Simulation summary

| formula | symmetry | case | theory | remark | result |
|---|---|---|---|---|---|
| HgGa₄P₄Te | R3m | - | HSE06 hybrid DFT | - | calculated minimum direct band gap 0.376 eV |
| Ba2Pt | R-3m | - | r2SCAN+rVV10 | - | calculated energy band gap 0.0 eV |
| Ba₂MgInZn₂Ga₄ | C222 | biaxially strained by -0.5% in the (001) plane | DFT (PBEsol) | doubtful | near-Fermi-level density of states (DOS, window half-width ≈ 0.2 eV) 0.419 states/eV per atom |
| K₃RbPd₂H₄ | Amm2 | - | r2SCAN meta-GGA | - | density ρ 3.248 g/cm3; mean distance to the closest neighbouring atom 2.151 Å; lattice parameter along the a axis 5.875 Å; b-axis lattice constant 5.880 Å; lattice parameter c 12.42 Å; mean bond length at the Rb site for 5-fold coordination 2.919 Å |